Simulation summary

| Crystal | Symmetry | Case | Functional | Result |
|---|---|---|---|---|
| Al5InP2As4 | No. 156 | - | HLE17 | median energy of the optical transitions 5.065 eV |
| Be6CdHgSe8 | No. 216 | in the unit cell of Be6CdHgS8 | r2SCAN-L | median energy of the optical transitions 6.508 eV |
| SrPbMgH6 | P3m1 | +2.4% shear strain between [0001] and [1-100] | TM | median energy of the optical transitions 4.479 eV |
| tellurium trioxide | No. 114 | - | r2SCAN+D3(BJ) | median energy of the optical transitions 5.881 eV |
| Na2SnSeTe | No. 11 | - | r²SCAN | median energy of the optical transitions 3.488 eV |
| sulfur trioxide | No. 14 | biaxial ε_∥ = +2%, (001) plane | r2SCAN+D3(BJ) | median energy of the optical transitions 11.56 eV; energy relative to the unstrained cell 0.780 meV/atom; mean in-plane stress, positive in tension 0.978 GPa |
| carbon disulfide | No. 64 | at 1 GPa | r2SCAN+D3(BJ) | median energy of the optical transitions 4.285 eV |
| CaLa2TiO6 | R-3 | on the lattice of CaLa2ZrO6 | PBEsol | median energy of the optical transitions 6.996 eV |
| Sr3MoO6 | No. 12 | - | r²SCAN | median energy of the optical transitions 7.654 eV |
| Y3GaO6 | No. 36 | - | mBJ | median energy of the optical transitions 10.24 eV |
| Ca2BiSbO6 | No. 148 | - | HSE06+BSE | median energy of the optical transitions 6.700 eV |
| C5N4 | No. 161 | biaxial ε_∥ = +2%, (11-20) plane | r2SCAN+D3(BJ) | median energy of the optical transitions 8.575 eV |
| La3O4At | P4/mmm | - | r2SCAN+rVV10 | median energy of the optical transitions 7.508 eV |
| chalcopyrite cadmium tin arsenide | No. 122 | +1.5% biaxial strain in (110), no Poisson relaxation | mTASK | median energy of the optical transitions 3.578 eV |
| Al2F3 | No. 12 | in the unit cell of In2F3 | evGW@r2SCAN | median energy of the optical transitions 3.678 eV |
| alpha-tellurium dioxide | No. 92 | - | r²SCAN | median energy of the optical transitions 6.506 eV |
| C2H3CuClN | P21/m | - | rev-vdW-DF2 | median energy of the optical transitions 7.800 eV |
| Mg6TiO8 | Fm-3m | - | r²SCAN | median energy of the optical transitions 10.01 eV |
| AgYS2O8 | No. 12 | - | r²SCAN | median energy of the optical transitions 11.65 eV |
| CaBi2GeO6 | No. 146 | in the unit cell of CaBi2NbO6 | G0W0+BSE | median energy of the optical transitions 5.825 eV |
| Ti4Co3IrP4 | No. 215 | - | TASK | median energy of the optical transitions 3.996 eV |
| C2H3AgClN | P21/m | - | r2SCAN+D3(BJ) | median energy of the optical transitions 8.762 eV |
| Sr2Bi2O7 | No. 12 | in the unit cell of Ba2Bi2O7 | r²SCAN | median energy of the optical transitions 5.221 eV |
| calcium zirconate | No. 38 | - | TASK | median energy of the optical transitions 9.901 eV |
| LiCa2AgCl6 | R3 | at 2 GPa | LDA | median energy of the optical transitions 8.678 eV |
| β-SnS | Cmcm | +0.8% uniaxial strain along [010] | r2SCAN+rVV10 | median energy of the optical transitions 2.879 eV; energy relative to the unstrained cell 0.202 meV/atom; uniaxial stress, positive in tension 0.394 GPa |
| 2H-WTe2 | P63/mmc | at 3 GPa | rev-vdW-DF2 | median energy of the optical transitions 3.280 eV |
| SrPbZn2Cl8 | I-4 | on the lattice of SrCaZn2Cl8 | HSE06+BSE | median energy of the optical transitions 7.829 eV |
| Sc2CdGeO5 | P3m1 | on the lattice of Sc2ZnGeO5 | r2SCAN+rVV10 | median energy of the optical transitions 6.486 eV |
| CsKGe2Sb2 | P3m1 | - | LAK | median energy of the optical transitions 3.077 eV |
| Ba2Y2O5 | No. 12 | in the unit cell of Ba2Sc2O5 | PBEsol | median energy of the optical transitions 8.473 eV |
| orthorhombic germanium telluride | - | - | LDA | median energy of the optical transitions 1.415 eV |